Simulation summary

Ca2Mg2AlON3 in #156 by HSE06 => magnetization M 0.00 Bohr magnetons per atom
BeGeN2 in #33, (120)-oriented surface by r²SCAN => VBM depth below vacuum 5.49 eV
LiLaAlSbO6 in #149, temperature: 300, grain: 20, mass of: Li, mass: 1.0 by Boltzmann equation in r²SCAN, with Li's mass set to 1 => directionally averaged κL at 300 K from the r2SCAN phonon BTE with one element's mass altered 4.88 W/m·K, lattice thermal conductivity along the most conductive direction at 300 K (BTE, r2SCAN, atomic mass of one element changed) 5.16 W/m·K, minimum over directions of the lattice thermal conductivity κl at 300 K from r2SCAN Boltzmann transport with mass substitution on one element 4.73 W/m·K, κL,max/κL,min at 300 K (r²SCAN, BTE, mass of one element modified) 1.09, isotopically pure average lattice thermal conductivity at 300 K (r2SCAN, BTE, one element's mass changed) 4.88 W/m·K, mean relative phonon linewidth at 300 K (BTE, r2SCAN, one element's mass changed) 2.05 %
Zn4Ga2As3I5 in #25 by r²SCAN => magnetization M 0.00 Bohr magnetons per atom
BaPt3Zn2 in #65 by optB86b-vdW => magnetization M 0.00 Bohr magnetons per atom
CsSbP2S6 in P3 by r²SCAN+rVV10 => average volume per atom 30.8 Å³/atom
Ag2BeSiO4 in P1 by r²SCAN => B0 138 GPa
Nb2Ni in P42/mnm, (110) surface by r²SCAN => γ_surf 2.55 J/m2
In6SnS8 in #225 by r²SCAN+rVV10 => average volume per atom 22.1 Å³/atom
KBaPbTaO6 in #216 by G0W0 with spin-orbit coupling => calculated electronic band gap 3.53 eV
Bi2MoTe2 in #25 by r²SCAN+rVV10 => formation energy per atom -0.12 eV atom⁻¹
MgBeSi2N4 in #31 by r²SCAN, harmonic => min ω_opt(Γ) (r2SCAN, < 0 if imaginary) 247 cm^-1, highest q = 0 phonon frequency from the analytic part of the r2SCAN dynamical matrix 912 cm^-1, r2SCAN frequency of the softest primitive-cell-doubling mode (negative when imaginary) 124 cm^-1, largest-magnitude imaginary frequency in the r2SCAN phonon spectrum (shown as negative, 0 if none) 0 cm^-1, highest lattice vibrational frequency from the r2SCAN meta-GGA 1050 cm^-1, r²SCAN mean phonon frequency 577 cm^-1
GdAu3O6 in #88 by r²SCAN => formation energy per atom -1.10 eV atom⁻¹
MgZnS2 in #156, bands: hse06, direction: fastest, kelvin: 300, field: 100, length: 50 by ensemble Monte Carlo (on r²SCAN's valleys corrected by HSE06) => average electron transit velocity for the first 50 nm traveled in a 100 kV/cm field 1.70 10⁷ cm/s, electron mobility parallel to the electric field (Monte Carlo) 370 cm2/V·s
Na2CrO2 in #164 by r²SCAN => crystal density 3.22 g/cc, formation energy with respect to competing phases 98 meV/atom, cohesive energy 4.00 eV atom⁻¹, Fermi-level density of states 0.08 per eV per atom
Be2SiO4 in #62 by r²SCAN => crystal density 3.00 g/cc, formation energy with respect to competing phases 71 meV/atom, cohesive energy 6.32 eV atom⁻¹; vs experimental value: Be2SiO4 (phenakite, R-3): density 2.98 g/cm³ (measured specific gravity)
Li3In3Ge2 in #193 by r²SCAN, from the optical spectrum => ωp,intra 6.34 eV
ZnBe3Se4 in #31, temperature: 300 by r²SCAN+rVV10 => lattice thermal conductivity along the most conductive direction at 300 K (BTE, r2SCAN) 25.85 W/m·K, r2SCAN-BTE orientationally averaged lattice thermal conductivity at 300 K in the isotopically pure limit 26.75 W/m·K, four-phonon (4ph) share of scattering among the phonons responsible for heat transport at 300 K from the Peierls–Boltzmann equation in r2SCAN 5.8 %, phonon mean-free-path at a normalised accumulated thermal conductivity of 0.5 at 300 K (Peierls–Boltzmann equation, r²SCAN) 246.4 nm, r2SCAN phonon thermal conductivity in the a direction at 300 K from Boltzmann transport theory 23.23 W/m·K, lattice thermal cond. κ_latt ∥ b (T = 300 K, r2SCAN, Boltzmann eq.) 21.99 W/m·K
Sc3C4 in #128 by r²SCAN => calculated electronic band gap 0.00 eV
NbSiB in #63 by r²SCAN => average volume per atom 11.7 Å³/atom
Fe9Al3S16 in #115 by r²SCAN => magnetization M 0.00 Bohr magnetons per atom
GeS in #63 by r²SCAN+D4 with independent particles and HSE06's gap, where absorption reaches 1 per μm (remark: by direct transitions alone, 0.11 eV above the indirect gap) => photon energy at α = 1 × 10⁴ cm⁻¹ 0.71 eV
Cs3KFeCrO8 in #156 by r²SCAN+U => G-modulus 13 GPa, Young's modulus (Y) 34 GPa
BaPbLa2Ga2O8 in P21, temperature: 300 by Boltzmann equation in the hybrid HSE06 => orientationally averaged κph at T = 300 K from the BTE with HSE06 force constants 1.63 W/m·K, lowest directional lattice thermal conductivity at 300 K from the Boltzmann transport equation with HSE06 1.56 W/m·K, lattice thermal conductivity anisotropy ratio κ_max/κ_min at 300 K (BTE, HSE06) 1.12, mean phonon Γ/ω (HSE06, 300 K) 3.4 %, proportion of lattice thermal conductivity due to interband phonon tunnelling at 300 K (Boltzmann transport, HSE06) 25.37 %